[PBE+U] Cr3Co2ZnO8 [R-3m]: length of lattice vector a = 5.987 Å, unit-cell parameter c = 14.62 Å